{"formula": "monoclinic SrCaCrNbO6", "sg": "Pc", "xc": "HSE06", "ion-clamped dielectric constant": 4.67, "refr. index": 2.16, "birefringence magnitude": 0.008, "optical reflectivity at photon energies below E_g": 0.135, "electronic dipole polarizability [Å³ per formula unit]": 15.6}
{"formula": "orthorhombic cesium erbium cadmium telluride CsErCdTe3", "sg": "Cmcm", "xc": "r2SCAN and r2SCAN+rVV10", "ion-clamped dielectric constant": 6.07, "lattice contribution to the permittivity ε_latt": 5.64, "refr. index": 2.46, "birefringence magnitude": 0.415, "optical reflectivity at photon energies below E_g": 0.179, "electronic dipole polarizability [Å³ per formula unit]": 32.8}
{"formula": "monoclinic zinc manganese telluride Zn4MnTe5", "sg": "Cm", "xc": "r2SCAN+rVV10 and PBEsol+U", "ion-clamped dielectric constant": 8.56, "lattice contribution to the permittivity ε_latt": 2.41, "refr. index": 2.92, "birefringence magnitude": 0.011, "optical reflectivity at photon energies below E_g": 0.241, "electronic dipole polarizability [Å³ per formula unit]": 49.0}
{"formula": "monoclinic SrCa2(TeO3)3", "sg": "P21", "xc": "HSE06", "ion-clamped dielectric constant": 3.09, "refr. index": 1.76, "birefringence magnitude": 0.064, "optical reflectivity at photon energies below E_g": 0.075, "electronic dipole polarizability [Å³ per formula unit]": 26.1}